First-principles data

When a neutral Se-on-Sn antisite defect in Ca₂SnSe₄ in Cmmm (28-atom simulation cell) is calculated with HSE06, the computed maximum bandgap in the neighbourhood of the Fermi energy is 1.612 eV and the computed energy separation between the highest filled and lowest empty states is 1.612 eV.

When substitutional Au on the Zn site in ilmenite-type ZnGeO₃ in R-3 (site fraction 1/8) is calculated with HSE06 (remark: doubtful), the computed maximum bandgap in the neighbourhood of the Fermi energy is 1.549 eV.

When a neutral S vacancy in CaSO4 in P6422 (54-atom cell) is calculated with r²SCAN (remark: doubtful), the computed maximum bandgap in the neighbourhood of the Fermi energy is 2.680 eV.

When undoped Bi2Se3 (tetradymite, R-3m) is measured, the band gap is 0.27 eV (298 K). We ran r2SCAN+D3(BJ)-ATM on substitutional Be on the Bi site in paraguanajuatite (Bi₂Se₃) (site fraction 1/14) and found that its computed maximum bandgap in the neighbourhood of the Fermi energy is 1.038 eV and its computed energy separation between the highest filled and lowest empty states is 0.000 eV.